Computed values

r2SCAN run on vacant O site with 2 neighboring Hf exchanged for 2 Al near the boundary between an amorphous HfO2 film and the underlying amorphous SiO2, 1.2 angstroms inside the HfO2 (amorphous) from interface 1 (remark: one site in one model; a nearby site is lower; a lower state of another sort isn't counted; a lower structure may be missing; includes a wider rearrangement of the stack; not checked against measurements) finished: passivation reaction energy (negative if exothermic) exchanging atoms with fcc Al and hcp Hf (Fermi level at mid-gap of amorphous HfO2) = 1.66 eV